Computed values

We ran DFT-PBE on the (11-20) TaMoCN surface (P3m1) (thickness t = 8.8 Å) and found that its average nearest-neighbour interatomic distance is 2.110 angstrom, its slab thickness between the outermost nuclei is 7.164 angstrom and its min. internuclear distance is 2.041 angstrom. When PtAl (P4/mmm) is calculated with DFT (LDA) (remark: doubtful: it includes the strain energy of another functional's geometry), the heat of formation is -0.92 eV atom⁻¹. As measured, PtAl (P213) has a formation enthalpy of -47.95 kcal/mol (298 K). When Ti2FeCo (P4/mmm) is calculated with AM05, the net magnetic moment μ is 0.20 μB/atom. We ran PET-OMat-S (machine-learned potential) on a neutral vacancy on the boron sublattice (site 11 of 12) in GaB6As (C2) (vs. pure elements, 32 atoms/cell) and found that its energy of formation is 1.68 eV. When the (100) Si3GeSn2 surface (Imm2) (hydrogen-terminated film, 6.2 Å thick) is calculated with RPBE, the CBM depth below vacuum is 3.59 eV. We ran DFT-PBE on the (11-20) surface of anti-CdI2-type Ti2O (P-3m1) (4.5 Å film) and found that its E_surf is 2.07 J m⁻². We ran DFT-PBEsol on the (11-20) NiAs-type SnCu surface (thickness t = 8.2 Å) and found that its average nearest-neighbour interatomic distance is 2.581 angstrom, its slab thickness between the outermost nuclei is 6.198 angstrom and its min. internuclear distance is 2.494 angstrom. When neutral oxygen at an interstitial site in C (I41/amd) ((001) biaxial strain ε = -1%, 32-atom cell, relative to the pure elements) is calculated with MACE-MPA-0 (machine-learned potential), the energy of formation is 9.43 eV.